{"formula": "rhombohedral Al2B4N5As", "sg": "R3", "case": "neutral point defect V_N (site 2 of 3), 48-atom cell, from the pure elements", "xc": "TM", "remark": "doubtful: it includes the strain energy of another functional's geometry", "defect formation energy [eV]": 4.67}
{"formula": "tetragonal In5S8", "sg": "I-4m2", "case": "neutral point defect S_i, 26-atom cell, S-rich", "xc": "PET-OMAD-S (machine-learned potential)", "defect formation energy [eV]": -1.06}
{"formula": "tetragonal Ca5Mg", "sg": "P4/mmm", "case": "neutral point defect V_Mg, 24-atom cell, Ca-rich", "xc": "SevenNet-0 (machine-learned potential)", "defect formation energy [eV]": 0.25}
{"formula": "ZrNb5N6", "sg": "P-6m2", "case": "neutral Zr vacancy, 48-atom cell, from the pure elements", "xc": "r2SCAN+SOC", "remark": "doubtful: it includes the strain energy of another functional's geometry", "defect formation energy [eV]": 1.90}
{"formula": "Pd4CuIn", "sg": "C2/m", "case": "neutral Cu-on-Pd antisite (next to 2 Cu, 3 In and 7 Pd), 36-atom cell, from the pure elements", "xc": "DFT-LDA", "remark": "doubtful: it includes the strain energy of another functional's geometry", "defect formation energy [eV]": 0.41}
{"formula": "boron monoselenide", "case": "neutral point defect B_Se in a sheet, 36-atom cell, B-rich", "xc": "DFT (PBEsol)", "defect formation energy [eV]": 2.51}
{"formula": "tetragonal BaPt2Ga2", "sg": "P4/nmm", "case": "neutral point defect V_Ga (5-fold site), 30-atom cell, from the pure elements", "xc": "r2SCAN+SOC", "remark": "doubtful: it includes the strain energy of another functional's geometry", "defect formation energy [eV]": 1.71}
{"formula": "tetragonal MgHfRh4Zn2", "sg": "P4/mmm", "case": "neutral point defect Rh_Mg, 32-atom cell, from the pure elements", "xc": "PET-OMat-S (machine-learned potential)", "defect formation energy [eV]": 1.74}
{"formula": "orthorhombic Co6Ga5Ge", "sg": "Cmmm", "case": "neutral point defect V_Ga (site 1 of 3), 36-atom cell, from the pure elements", "xc": "r2SCAN+rVV10", "remark": "doubtful: it includes the strain energy of another functional's geometry", "defect formation energy [eV]": 2.00}
{"formula": "hexagonal Y6PdIn2", "sg": "P-62m", "case": "neutral point defect B_i, 27-atom cell, from the pure elements", "xc": "MS-B86bl", "remark": "doubtful: it includes the strain energy of another functional's geometry", "defect formation energy [eV]": 0.09}
{"formula": "tetragonal NbVB", "sg": "I4/mmm", "case": "neutral point defect N_i, 30-atom cell, from the pure elements", "xc": "vdW-DF3-opt1", "remark": "doubtful: it includes the strain energy of another functional's geometry", "defect formation energy [eV]": 0.28}
{"formula": "CaZn2Sn2", "sg": "P4/nmm", "case": "neutral Sn-on-Ca antisite, 30-atom cell, from the pure elements", "xc": "vdW-DF2", "remark": "doubtful: it includes the strain energy of another functional's geometry", "defect formation energy [eV]": 2.44}
{"formula": "rhombohedral HfTi4C5", "sg": "R-3m", "case": "neutral point defect V_C (site 1 of 3), 40-atom cell, from the pure elements", "xc": "r2SCAN+SOC", "remark": "doubtful: it includes the strain energy of another functional's geometry", "defect formation energy [eV]": 1.35}
{"formula": "rhombohedral VTa3NbC5", "sg": "R3m", "case": "neutral vanadium-on-niobium antisite, 40-atom cell, from the pure elements", "xc": "r2SCAN meta-GGA", "defect formation energy [eV]": 0.42}
{"formula": "MnGa2S3Te", "sg": "P1", "case": "neutral Ga-on-Te antisite, 35-atom cell, from the pure elements", "xc": "r2SCAN meta-GGA", "defect formation energy [eV]": 2.00}
{"formula": "tetragonal PdCr2Te4", "sg": "I41/amd", "case": "neutral point defect V_Cr, 28-atom cell, from the pure elements", "xc": "DFT (PBEsol)", "defect formation energy [eV]": 1.21}
{"formula": "beta-indium(II) selenide", "case": "neutral point defect Li_i, 32-atom cell, Se-rich", "xc": "rev-vdW-DF2", "remark": "doubtful", "defect formation energy [eV]": -0.90}
{"formula": "trigonal Pt3Pd3GeSi2", "sg": "P3", "case": "neutral point defect Ge_Pt, 27-atom cell, from the pure elements", "xc": "HSE06 hybrid DFT", "remark": "doubtful: it includes the strain energy of another functional's geometry", "defect formation energy [eV]": 3.18}
{"formula": "hexagonal Y8CoIn3", "sg": "P63mc", "case": "neutral point defect V_Y (site 4 of 4), 24-atom cell, from the pure elements", "xc": "HSE06 hybrid DFT", "remark": "doubtful: it includes the strain energy of another functional's geometry", "defect formation energy [eV]": 2.56}
{"formula": "trigonal BaYCu2Ge2", "sg": "P-3m1", "case": "neutral point defect O_i, 24-atom cell, from the pure elements", "xc": "HSE06 hybrid DFT", "remark": "doubtful: it includes the strain energy of another functional's geometry", "defect formation energy [eV]": -3.41}
{"formula": "monoclinic SnPtS3Te", "sg": "Cm", "case": "neutral point defect V_S (site 3 of 6), 24-atom cell, from the pure elements", "xc": "r2SCAN meta-GGA", "remark": "doubtful: it includes the strain energy of another functional's geometry", "defect formation energy [eV]": 1.85}
{"formula": "monoclinic Sc3In3Ga2N8", "sg": "Cm", "case": "neutral point defect V_In (site 2 of 3), 48-atom cell, from the pure elements", "xc": "r2SCAN+rVV10", "defect formation energy [eV]": 5.06}
{"formula": "ScCu6Si2", "sg": "P4/mmm", "case": "neutral Si vacancy, 36-atom cell, from the pure elements", "xc": "HSE06 hybrid DFT", "remark": "doubtful: it includes the strain energy of another functional's geometry", "defect formation energy [eV]": 1.34}
{"formula": "trigonal LaRhIn", "sg": "P31m", "case": "neutral point defect La_In, 27-atom cell, from the pure elements", "xc": "DFT-LDA", "remark": "doubtful: it includes the strain energy of another functional's geometry", "defect formation energy [eV]": 0.07}